r²SCAN+rVV10 gives monoclinic AsTe in C2 a number of electrons in occupied 5p states per Te atom of 4.1 and a VBM-referenced center of mass of the occupied Te 5p partial DOS of -2.56 eV.